{"compound": "CaMnC2O6", "space_group": "R-3", "method": "B3LYP", "magnetic moment [μB/atom]": 0.5}
{"compound": "CrNiSe2", "space_group": "P-3m1", "system": "pressure: 5 GPa", "method": "PBE", "volume [Å³/atom]": 16}